According to DFT (r2SCAN), a Zn atom (bonded to 4 O; 2.97 Å from the defect) at an O vacancy (charge +2; the missing O was bonded to 1 Ga and 2 Zn; nearest metals Zn at 2.3 Å, Zn at 3.0 Å, Ga at 3.4 Å, Zn at 3.5 Å and Ga at 3.6 Å) in InGaZnO$_4$ in the amorphous phase (remark: not checked against measurements; a learned potential made the glass; includes a lasting rearrangement of the glass; without the cell's charged background, about 0.2 eV higher per unit of positive charge; with the core hole its sign may differ) has a Zn 1s binding energy shift without final-state effects, relative to the Zn average in the defect-free film of -0.06 eV and an initial-state ΔBE(Zn 1s) vs. the same atom without the defect of 0.04 eV.
At the DFT (r2SCAN) level, a Zn atom (bonded to 4 O; 3.83 Å from the defect) at an O vacancy holding two H (charge 0; as two H on metals; the missing O was bonded to 1 In, 1 Ga and 2 Zn; nearest metals Zn at 1.9 Å, Ga at 1.9 Å, Zn at 2.2 Å, In at 2.8 Å and Ga at 3.4 Å) in a-InGaZnO (In:Ga:Zn = 3:1:2) (remark: not checked against measurements; a learned potential made the glass; with the core hole its sign may differ) shows a Zn 1s binding energy shift without final-state effects, relative to the Zn average in the defect-free film of -0.04 eV and an initial-state ΔBE(Zn 1s) vs. the same atom without the defect of -0.15 eV.